DFT results

compound & system & method & remark & kinetic energy of the struck atom (at 2.48 fs) [eV] & kinetic energy of the struck atom (at 3.98 fs) [eV] & kinetic energy of the struck atom (at 5.53 fs) [eV] & kinetic energy of the struck atom (at 8.27 fs) [eV] & kinetic energy of the struck atom (at 12.55 fs) [eV] & kinetic energy of the struck atom (at 18.43 fs) [eV] \\
\hline
HfO2 & primary knock-on oxygen atom, monoclinic baddeleyite, a < b < c, β = 99°, 3-fold coordinated by Hf, 192-atom cell at 0 K, recoil about 3° off [-100] and 59° from the nearest bond direction, path passing 1.0 Å from the Hf atom 3.4 Å ahead, single trajectory at 42.8 eV recoil energy & r2SCAN molecular dynamics & the pseudopotentials are a few % off in the closest collision & 40.47 & 37.29 & 33.50 & 28.79 & 8.48 & 15.42 \\